Simulation summary

C4H8N10O8 in P-1 / ωB97X / theoretical smallest direct gap 8.677 eV
TiS3 in Cmcm, No. 63 / DFT-LDA / formation energy -1.31 eV/atom
HfTi7B4N4 in Cm, No. 8 / PET-OMat-S (machine-learned potential) / bulk modulus 219 GPa
GaPbBi2 in Fm-3m, No. 225, with the lattice vectors of GaSnBi2 / HSE12s+SOC / theoretical band gap 0.00 eV
N in Cmcm, No. 63, at p = 1.5 GPa / HSE06+D3 / longest distance from N to its first shell of neighbours 1.102 Å / change in volume -18.56 %
TaRu2RhAl2 in P4mm, No. 99 / PET-OMat-S (machine-learned potential) / bulk modulus 202 GPa
Zn2In2S5 in R3m, No. 160, (11-20) plane strained biaxially by -2.25%, remaining dimensions unchanged / r2SCAN+D3(BJ) / theoretical smallest direct gap 0.659 eV [lab value: unstrained Zn2In2S5 (IIIa, R3m): band gap = 2.5 eV (300 K, direct, E perpendicular to c, reflection)]
Cu2GeS3 in Imm2, No. 44, under biaxial strain of +1.5% in the (100) plane / WC / density of states within about 0.2 eV of the Fermi level 0.073 states/eV per atom
Ir2Ag3Cu2 in C2/m, No. 12 / DFT-LDA (remark: doubtful: it includes the strain energy of another functional's geometry) / formation energy 0.36 eV/atom
P4N6O in Pnnm, No. 58 / r2SCAN+D4 / theoretical smallest direct gap 5.469 eV
BeCd2SeTe2 in Imm2, No. 44 / SevenNet-0+D3(BJ) (machine-learned potential) / formation energy -0.40 eV/atom
MnCo in Pm-3m, No. 221, ε_[001] = +1.5%, uniaxial / WC / magnetic moment 1.99 μB/atom
VSnS3Se in P3m1 / TM / density of states within about 0.4 eV of the Fermi level 0.440 states/eV per atom / spin polarisation near the Fermi level 18.13 % / largest spin moment on one atom 1.214 μB
K2Pt4SeS5 in Cm, No. 8 / hybrid DFT (HSE06) (remark: doubtful: two programs disagree under PBEsol) / hole mass (harmonic mean over directions) 1.321 m_e
CoPtNi2Si4 in Pm, No. 6 / PET-OMat-S (machine-learned potential) / shear modulus (Hill average) 76.70 GPa / Young's modulus (Hill average) 200.8 GPa / Poisson's ratio (Hill average) 0.309 / longitudinal speed of sound in a polycrystal 5.956 km/s / transverse speed of sound in a polycrystal 3.133 km/s / elastic Debye temperature 445.3 K
CaAg6Ge2 in P4/mmm, No. 123 / r2SCAN-L / density of states within about 0.2 eV of the Fermi level 0.277 states/eV per atom